## GeBiSbTe4 (R3m), -0.8% biaxial strain in the (0001) plane
rVV10 results
volume: 32 Å^3/atom

## La₂NiHfO₆ (P4/mmm, no. 123)
PBE results
net magnetic moment μ: 0.0 μ_B/atom

## Ga₂NP (P4̄m2, no. 115)
PBE results
Debye temperature from elastic wave velocities: 483.3 K

## ordered Ba₀.₇₅Ca₀.₂₅ (Fm3̄m, no. 225)
LDA results
remark: doubtful: it includes the strain energy of another functional's geometry
ΔE relative to P63/mmc: -8.96 meV atom⁻¹